DFT results

| formula | system | functional | remark | reaction energy with each species adsorbed separately [eV] |
|---|---|---|---|---|
| reaction H2* → 2 H* on Ni-terminated δ-Ni2Si(100) (axes b < a < c) precovered with 5.7 SiCl per nm² | supercell area of 1.05 nm² | r2SCAN+rVV10//rev-vdW-DF2 | not checked against measurements | -0.22 |
| surface reaction HCHO(ads) → HCO(ads) + H(ads) on Cp-covered Mo(110) (2.3 Cp nm⁻²) | supercell area of 1.75 nm² | r2SCAN+rVV10//rev-vdW-DF2 | not checked against measurements | -0.49 |